First-principles data

WC run on Fe2O3 (ferric oxide) in No. 167, (0001)-plane biaxial strain: -1.5% finished: net magnetic moment = 0.40 μB/atom; vs experiment: unstrained Fe2O3 (γ, Fd-3m): saturation moment per atom = 0.46 μB (extrapolated to 0 K)
DFT (PBE) run on CrFeZnGa in P4mm finished: density of states at the Fermi level = 0.465 states/eV per atom, mean Fermi velocity = 2.637 10⁵ m/s, spin polarisation near the Fermi level = -30.32 %, largest spin moment on one atom = 2.757 μB
GLLB-SC run on Na2PdC2 in No. 164, (0001)-plane biaxial strain: +2.4% (remark: doubtful) finished: hole mass (harmonic mean over directions) = 0.800 m_e
HSE06+D3(BJ) run on Hf3TiS8, two-dimensional structure finished: theoretical smallest direct gap = 1.447 eV
DFT (PBEsol) run on Ti3NbCo8 in No. 160 finished: volume = 11.9 Å³/atom
DFT (PBEsol) run on Ti2CN in R-3m finished: density of states within about 0.2 eV of the Fermi level = 0.328 states/eV per atom
Stillinger-Weber (force field) run on HgZnTe2 in No. 160, (0001)-plane biaxial strain: +2% finished: energy relative to the unstrained cell = 6.516 meV/atom, mean in-plane stress, positive in tension = 1.666 GPa
PET-MAD-S 1.6 (machine-learned potential) run on Au2Ag3Zn3 in No. 99 finished: formation energy = -0.11 eV/atom
MACE-MPA-0 (machine-learned potential) run on Ta2Nb2Mo2C3 in No. 12, (001)-plane biaxial strain: -1.5% finished: volume = 13.2 Å³/atom
PET-OMat-S (machine-learned potential) run on Ag5CuSn2 in Pm finished: volume = 18.7 Å³/atom
MACE-MPA-0 (machine-learned potential) run on LiCaIn2 in No. 216 (remark: without LO-TO splitting) finished: highest zone-center phonon frequency = 245 cm-1
mBJ run on MgZn4S5 in No. 160, external pressure of 16 GPa finished: mean electron effective mass = 0.45 m_e
LAK run on CdNiO2 in No. 166 finished: largest spin moment on one atom = 1.663 μB
DFT (PBE) run on TiVSi2 in No. 65, external pressure of 8 GPa finished: lattice constant a = 3.426 Å, lattice constant b = 4.153 Å, lattice constant c = 7.388 Å, density = 4.896 g/cm³, mean distance to the nearest neighbour = 2.494 Å, shortest distance from Ti to its first shell of neighbours = 2.570 Å
PET-MAD-S 1.6+D3(BJ) (machine-learned potential) run on Cd2ZnTe3 in No. 8, Cm-ordered finished: shear modulus (Hill average) = 16.00 GPa, Young's modulus (Hill average) = 42.67 GPa, highest zone-centre vibration of the computed cell = 176.4 cm⁻¹, energy relative to the Imm2 order = 5.667 meV/atom, Poisson's ratio (Hill average) = 0.333, longitudinal speed of sound in a polycrystal = 3.327 km/s
DFT (PBE) run on ScAlO3 (scandium aluminate) in No. 155 (remark: doubtful: it includes the strain energy of another functional's geometry) finished: formation energy = -3.20 eV/atom
DFT (PBE) run on TiCoPt2Al2 in No. 38 finished: volume = 14.3 Å³/atom
DFT (r2SCAN) run on Na2SnCSiO7 in No. 11 finished: theoretical smallest direct gap = 3.904 eV
DFT (PBEsol) run on Pb2CGe in No. 8, (100)-plane biaxial strain: -3% finished: volume = 22.9 Å³/atom
DFT (LDA) run on O3-NaCoO2 in R-3m finished: volume = 9.0 Å³/atom
DFT (r2SCAN) run on Fe3PdNi2 in C2/m finished: density of states within about 0.2 eV of the Fermi level = 0.694 states/eV per atom, spin polarisation near the Fermi level = -62.40 %, largest spin moment on one atom = 2.993 μB
PET-OMat-S (machine-learned potential) run on TaPtNi2Si4 in No. 6 (remark: without LO-TO splitting) finished: highest zone-center phonon frequency = 412 cm-1
DFT (PBE) run on HfCr2P12 in No. 15 finished: net magnetic moment = 0.15 μB/atom
HSEsol run on Ba2ScNbO6 in No. 123 finished: theoretical smallest direct gap = 1.942 eV